At the rSCAN level, CsPbI2Cl (space group P4/mmm, no. 123) (remark: doubtful: it includes the strain energy of another functional's geometry) shows an energy of mixing from CsPbCl3 and CsPbI3 in the Pm-3m structure of 5.923 meV/atom. At the PBE level, CsPbICl2 (space group P4/mmm, no. 123) (remark: doubtful: the cell and its end members may not have kept one structure) shows an energy of mixing from CsPbCl3 and CsPbI3 in the Pm-3m structure of 12.80 meV/atom.